Task: estimate the GGA-PBEsol result for ScAlN2 [C2/m].
Answer: average distance from Al to its 4 nearest neighbors 1.985 angstrom and average distance from Sc to its 4 nearest neighbors 2.113 angstrom

Q: What does GGA-PBEsol give for orthorhombic Al2 B1 P3 [Imm2]?
A: The average distance from Al to its 4 nearest neighbors is 2.348 angstrom.